Computed values

compound & symmetry & system & theory & band gap used in the calculation (HSE06 with spin-orbit coupling) [eV] \\
\hline
NaCuIn2Te4 & I-4 & temperature: 600, bands: hse06, carriers: holes, doping: 19 & r²SCAN's bands fitted to HSE06's (with spin-orbit coupling) & 1.04 \\
In4Al4SnSiTe8 & P-4 & temperature: 600, bands: hse06, carriers: electrons, doping: 19 & r²SCAN's bands fitted to HSE06's (with spin-orbit coupling) & 1.54 \\
Cu2SiTe2Se & Cmc21 & - & r²SCAN's bands fitted to HSE06's (with spin-orbit coupling) & 0.94 \\
PbI2 (lead diiodide) & P63/mmc & temperature: 600, bands: hse06, carriers: holes, doping: 19 & r²SCAN's bands fitted to HSE06's (with spin-orbit coupling) & 2.01 \\